Computed values

Formula	System	Method	Remark	log10 of the reaction rate per bond in 1/s from the Eyring equation at 80 °C with 1 M etchant
Si-N cleavage reaction in the SiN_x wet etch by aqueous HF (model cluster Si(NH₂)₂(OH)-NHSiH₃)	4 additional explicit water molecules, 1 M etchant, associative mechanism	PBE0-D3(BJ)/SMD//B3LYP-D4	this method missed its lab check; the change with temperature is unreliable; probably overstates the barrier, as another protonated group would leave first; ωB97M-V's Si-N barriers are far below those from measured etch rates	5.2